Simulation summary

Task: estimate the PBEsol result for Pb3GeO8 (R-3, #148).
Answer: formation enthalpy -1.02 eV per atom

Task: estimate the r²SCAN+rVV10 result for Sn3GeS6Se2 (P3m1, #156).
Answer: formation enthalpy -0.47 eV per atom

Task: estimate the optB88-vdW result for BaCa8As6 (R-3) (remark: doubtful: it includes the strain energy of another functional's geometry).
Answer: formation enthalpy -1.22 eV per atom

Task: estimate the r2SCAN result for BePb4SSe4 (R3m, #160).
Answer: formation enthalpy -0.50 eV per atom

Task: estimate the LDA result for LiCaRuGa3 (R3m, #160) (remark: doubtful: it includes the strain energy of another functional's geometry).
Answer: formation enthalpy -0.39 eV per atom

Task: estimate the r2SCAN result for Ta2NiAl3 (P63/mmc).
Answer: formation enthalpy -0.53 eV per atom

Q: What does AM05 give for Ag2In2Zr2Te5Se (Pm, #6) (remark: doubtful: it includes the strain energy of another functional's geometry)?
A: The formation enthalpy is -0.54 eV per atom.

Q: What does r2SCAN give for Be2Hg4TeSe5 (Cm, #8)?
A: The formation enthalpy is -0.42 eV per atom.